Compound & System & Functional & Remark & Ideal coercive field from the steepest point of the switching energy profile, forward [MV/cm] & E$_c$,int from the path's maximum slope, backward direction [MV/cm] \\
\hline
wurtzite GaN with 12.5% Sr and 12.5% Zr on the cation sublattice & stress-free, one quasi-random Ga36Sr6Zr6N48 cell, uniform polarization reversal through the layered hexagonal structure & GGA-PBEsol & the same calculation in r2SCAN+rVV10 missed its lab check; real films switch at far lower fields & 26.5 & 26.2 \\
polar Pca2₁ phase of ZrO$_2$ with 6.25 cat.% Al and 6.25 cat.% Ta & (001) film at -2% biaxial strain, one quasi-random Zr28Al2Ta2O64 cell, uniform polarization reversal through the tetragonal structure & GGA-PBEsol & the same calculation in r2SCAN+rVV10 missed its lab check; real films switch at far lower fields & 9.0 & 10.4 \\
polar orthorhombic (Pca21) HfO2 with Sc on 6.25% of the cation sites and compensating vacancies on 1.56% of the O sites & (001) film at +2% biaxial strain, one quasi-random Hf30Sc2O63 cell, uniform polarization reversal with the polar and spacer layers swapping roles & r²SCAN+rVV10 & this method missed its lab check; the path passes a structure below both polar states; real films switch at far lower fields & 38.9 & 32.7 \\
wurtzite AlN with 16.7% Ca and 16.7% Si on the cation sublattice & (0001) film at +2% biaxial strain, one quasi-random Al32Ca8Si8N48 cell, uniform polarization reversal through the layered hexagonal structure & r²SCAN & the same calculation in r2SCAN+rVV10 missed its lab check; real films switch at far lower fields & 34.4 & 35.5 \\